Q: What does DFT-r2SCAN give for Ca as a dilute alloying solute in La3Ni13B2 (space group P6/mmm) (remark: it replaces La)?
A: The heat of solution at saturation is -0.03 eV and the change of volume is -5.1 Å³ per solute atom.

Task: estimate the DFT-r2SCAN result for the (001) surface of YRh2GeSi (space group I4mm) (ending in Y over Si).
Answer: work function 2.84 eV

Task: estimate the r²SCAN with HSE06 band edges result for F on O's site in Sb4O4(SO4)(OH)2 (space group Pca21) (site 4a at 0.12 0.49 0.59, in equilibrium with the phases into which the crystal would decompose) (remark: further charges may be stable).
Answer: formation energy with Fermi level in mid gap 0.89 eV

Task: estimate the r²SCAN with HSE06 band edges result for an O substitutional on P in KZn4P3 (space group R-3m) (6c site at fractional coordinates (0, 0, 0.27), growth optimized for forming this defect).
Answer: formation energy with Fermi level in mid gap 1.75 eV

Q: What does DFT-HSE06 give for the (010) face of aluminium oxide (space group Pna21) (O-terminated, with a half layer of O and Al beneath, from the bulk band edges)?
A: The electron affinity is 2.12 eV.
In the lab, Al2O3 (amorphous) shows an electron affinity of 3 eV.

Q: What does r²SCAN on a learned potential's paths give for diffusion of interstitial La in La5ScZn4 (space group P4/mmm) (path: the easiest)?
A: The migration barrier is 0.24 eV.

Q: What does DFT-r2SCAN give for the (0001) surface of ScHf4N5 (space group R-3m) (ending in Sc over N)?
A: The work function is 4.33 eV.

Task: estimate the r²SCAN+rVV10 result for Yb(NO3)3 (space group P21/c).
Answer: exfoliation energy 15.0 meV/Å², exfoliation energy 17 meV/atom and layer ionisation energy 8.42 eV